First-principles data

Compound  Symmetry  Functional  Remark  Result
Li3MnO2F2  Cmmm  r2SCAN+U  -  volume 9 Å³ per atom
Cs2PtH6  Fm-3m  the RPA on formation and cohesion (on PBE's orbitals)  -  formation energy by the RPA -0.40 eV per atom
CoSiSb  Pmn21  DFT-r2SCAN  the magnetic order is undecided  magnetic moment 0.1 μB per atom
Fe3Co4Ga  R-3m  DFT-r2SCAN  -  calculated band gap 0.0 eV